crystal & case & functional & remark & passivation reaction energy (negative if exothermic) exchanging atoms with α-rhombohedral B and Si (Fermi level at mid-gap of GaN) [eV] \\
\hline
a Si dangling bond (backed by three N) with B in place of the Si near the interface of Si3N4 on the polar faces of GaN & 5.1 Å into the amorphous Si3N4 from interface 2, the N face, (000-1), of GaN against Si3N4 & HISS & one site in one model; not checked against measurements & -1.43 \\